Calculated properties

crystal, symmetry, theory, "bandgap (r2SCAN, SOC included) [eV]"
Br3 Mg1 Rb1, "P6_3/mmc, hexagonal", r2SCAN with spin–orbit coupling, 4.78